[HSEsol] ordered Cd0.8Hg0.2Se [#119], (100) face, film 4.3 angstroms in thickness: VBM depth below vacuum = 6.2 eV
[DFT-PBEsol] InGa3BP5 [#160], (11-20) face, film 7.6 angstroms in thickness: calculated band gap = 1.0 eV
[HSE12s] La8PtAu2 [#12], (110) face, film 15.0 angstroms in thickness (remark: doubtful: it includes the strain energy of another functional's geometry): surface formation energy = 0.8 J m⁻²
[PET-OMat-S (machine-learned potential)] GaSe, neutral Ga-on-Se antisite in a sheet, 36-atom cell, Ga-rich: ΔE_f = 1.6 eV
[optB88-vdW] AgAl2Te4 [#111], N(i)^0, 28 atoms per supercell: density of states within about 0.4 eV of the Fermi energy = 0.376 states/eV per atom
[hybrid DFT (HSE06)] Hf2Zr2Ir2CoNi [#115]: atomic volume = 17 Å³/atom
[LDA (VWN)] WPt3Ag2 [#123]: density of states within about 0.4 eV of the Fermi energy = 0.629 states/eV per atom
[DFT-PBEsol] Ca2SnBiO6 [#146], H(i)^0, 30 atoms per supercell: density of states within about 0.4 eV of the Fermi energy = 0.102 states/eV per atom